Calculated properties

r2SCAN+rVV10 predicts that In3Sn4Te8 (space group C2/m) has an E_form of -0.30 eV per atom.